crystal & system & theory & remark & result \\
\hline
amorphous HfO2 with 6.7 OH per nm² & surface O atom (bonded to H and Hf, and to C of the adsorbate; donating an H bond to O; 0.4 Å below the adsorbate-free surface's top heavy atom) beside intact adsorbed butanal, coverage 0.84 per nm² & r2SCAN ΔSCF on r2SCAN+rVV10 geometries & its lab check passed, but had no case like this; one small patch, and a learned potential made the glass; a bond of the surface opens & O 1s XPS binding energy referred to the vacuum level of the surface before adsorption and calibrated to a single measured peak 537.50 eV; O 1s chemical shift referenced to the substrate's own O 1s line 3.15 eV; O 1s XPS shift due to initial-state effects, measured from the substrate's own peak 1.91 eV; core-hole screening contribution to the O 1s BE shift relative to the substrate signal 1.24 eV \\
silanol-terminated SiO2 (α-cristobalite, (101) face) with 4.9 single ≡Si–OH sites per nm² & surface O atom (bonded to H and Si, and to Y of the adsorbate; donating an H bond to Cl; 0.1 Å above the adsorbate-free surface's top heavy atom) beside the adsorbed product of the step Y-O-H* + HfCl4 → Y-O-HfCl3* + HCl (earlier: YCp3 binds at O-H and loses Cp as CpH, then H2O replaces the grafted group's Cp with OH, releasing CpH (twice)), coverage 0.61 per nm² & r2SCAN ΔSCF on r2SCAN+rVV10 geometries & its lab check passed, but had no case like this; one OH had gained or lost an atom beforehand, which the equation doesn't show; the product may have lower forms & O 1s XPS binding energy referred to the vacuum level of the surface before adsorption and calibrated to a single measured peak 539.14 eV; O 1s chemical shift referenced to the substrate's own O 1s line 1.17 eV; O 1s XPS shift due to initial-state effects, measured from the substrate's own peak 1.02 eV; core-hole screening contribution to the O 1s BE shift relative to the substrate signal 0.15 eV \\
non-crystalline Al2O3 carrying 7.2 OH per nm² of surface & surface O atom (bonded to Al, and to N of the adsorbate; 0.6 Å below the adsorbate-free surface's top heavy atom) beside reacted NH (turned into NH2 (with H from the slab, on O)), coverage 0.90 per nm² & HSE06 ΔSCF on r2SCAN+rVV10 geometries & one small patch, and a learned potential made the glass; the surface is metastable, as it has a lower form; other products may be lower & O 1s XPS binding energy referred to the vacuum level of the surface before adsorption and calibrated to a single measured peak 536.88 eV; O 1s chemical shift referenced to the substrate's own O 1s line 0.89 eV \\
clean amorphous InGaZnO4 surface & surface O atom (bonded to Ga and 2 In; 2.9 Å below the adsorbate-free surface's top heavy atom) beside reacted InEt3 (split into C4H10In (on O) and C2H5 (on In)), coverage 0.86 per nm² & HSE06 ΔSCF on r2SCAN+rVV10 geometries & its lab check passed, but had no case like this; one small patch, and a learned potential made the glass; other products may be lower & O 1s XPS binding energy referred to the vacuum level of the surface before adsorption and calibrated to a single measured peak 535.98 eV; O 1s chemical shift referenced to the substrate's own O 1s line -0.07 eV \\
hydroxylated (001) surface of monoclinic ZrO2 with 7.5 bridging OH groups per nm² & surface O atom (bonded to 2 Zr, and to Mo of the adsorbate; 0.2 Å below the adsorbate-free surface's top heavy atom) beside the adsorbed product of the step O-H* + MoO2Cl2 → O-MoO2Cl* + HCl, coverage 0.93 per nm² & HSE06 ΔSCF on r2SCAN+rVV10 geometries & its lab check passed, but had no case like this; the product may have lower forms & O 1s XPS binding energy referred to the vacuum level of the surface before adsorption and calibrated to a single measured peak 535.74 eV; O 1s chemical shift referenced to the substrate's own O 1s line 0.69 eV \\